Computed values

Si0.5Ge0.5(100) with Si–OH and Ge–H on every dimer, alternating sides along the dimer row, surface Si atom (bonded to Si and 2 Ge, and to Si of the adsorbate; 1.6 Å below the adsorbate-free surface's top heavy atom) beside reacted Si2H6 (split into SiH3 (on Si) and H4OSi (with OH from the slab, with no bond to the surface)), surface coverage 0.82 nm⁻² by r2SCAN ΔSCF on r2SCAN+rVV10 geometries (remark: its lab check passed, but had no case like this; one random arrangement of the alloy; other products may be lower) => Si 2p3/2 binding energy (referenced to the vacuum level of the adsorbate-free surface, calibrated to one measured line) 103.67 eV, XPS chemical shift of Si 2p3/2 from the substrate component 0.04 eV, initial-state part of BE(Si 2p3/2) − BE(substrate Si 2p3/2) -0.08 eV, core-hole screening contribution to the Si 2p3/2 BE shift relative to the substrate signal 0.12 eV
F-covered Si(100)-p(2×1) with all dimers doubly occupied (one F per dimer Si), Si atom (in H8NSi3; bonded to 3 H and N; one of 2 alike) of reacted trisilylamine (split into FH8NSi3 (with F from the slab, with no bond to the surface) and H (on Si)), surface coverage 0.85 nm⁻² by HSE06 ΔSCF on r2SCAN+rVV10 geometries (remark: its lab check passed, but had no case like this; other products may be lower) => Si 2p3/2 binding energy (referenced to the vacuum level of the adsorbate-free surface, calibrated to one measured line) 106.88 eV, XPS chemical shift of Si 2p3/2 from the substrate component 1.16 eV
bare (0001) face of beta-Si3N4, surface Si atom (bonded to 3 N, and to Ru of the adsorbate; 0.2 Å below the adsorbate-free surface's top heavy atom) beside intact adsorbed RuCp2, surface coverage 0.67 nm⁻² by PBEsol ΔSCF on r2SCAN+rVV10 geometries (remark: its lab check passed, but had no case like this; the surface is metastable, as it has a lower form; partly dissociated, with a bond stretched by over 18%) => Si 2p3/2 binding energy (referenced to the vacuum level of the adsorbate-free surface, calibrated to one measured line) 106.36 eV, XPS chemical shift of Si 2p3/2 from the substrate component -0.36 eV
dried amorphous SiO2, with strained, exposed Si and 1.4 free OH per nm², surface Si atom (bonded to 4 O, and to N of the adsorbate; 1.0 Å below the adsorbate-free surface's top heavy atom) beside intact adsorbed Zr(NMe2)4, coverage 0.69 per nm² by HSE06 ΔSCF on r2SCAN+rVV10 geometries (remark: its lab check passed, but had no case like this; one small patch, and a learned potential made the glass; the surface is metastable, as it has a lower form) => Si 2p3/2 binding energy (referenced to the vacuum level of the adsorbate-free surface, calibrated to one measured line) 108.54 eV, XPS chemical shift of Si 2p3/2 from the substrate component -0.31 eV
clean NiSi(010) (Pnma setting, b the shortest axis), surface Si atom (bonded to 4 Ni and Si, and to O of the adsorbate; 0.1 Å above the adsorbate-free surface's top heavy atom; one of 2 alike) beside intact adsorbed Ti(OiPr)4, surface coverage 0.44 nm⁻² by PBEsol ΔSCF on r2SCAN+rVV10 geometries (remark: its lab check passed, but had no case like this; the thin slab distorts; the surface is metastable, as it has a lower form; partly dissociated, with a bond stretched by over 18%) => binding energy of the Si 2p3/2 photoemission line (zero at the Fermi level, calibrated using one measured line) 100.13 eV, XPS chemical shift of Si 2p3/2 from the substrate component 0.37 eV